First-principles data

| crystal | symmetry | case | method | remark | result |
|---|---|---|---|---|---|
| Si (010) | P21/m, #11 | 7.7 Å slab, dangling bonds saturated with H | HSE06 | - | distance between the film's outermost nuclei other than H 5.889 Å; shortest distance between two atoms other than H 2.298 Å |
| W3S4Te2 | Cm, #8 | free-standing 2D crystal, 1 ML | HLE16 | doubtful | electron affinity 4.37 eV |